one Cl atom on free-standing graphene with a single C vacancy whose 3 rim atoms are replaced by N by RPBE-D3(0) on r2SCAN+rVV10 geometries (remark: r2SCAN+rVV10 missed the one such barrier measured; bonds of the sheet break open; partly strain, at r2SCAN+rVV10's lattice constant) → energy of the penetration transition state with respect to the isolated atom 4.19 eV, transition-state energy for crossing the sheet vs. ½ Cl₂ 5.49 eV, transition-state energy for passing through, relative to an adatom on the pristine sheet 5.18 eV